{"compound": "hexagonal Cu₂Mg₃PdY₃", "space_group": "P6̄2m", "method": "SevenNet-0 (machine-learned potential)", "remark": "without LO-TO splitting", "top zone-centre optical mode [cm⁻¹]": 231}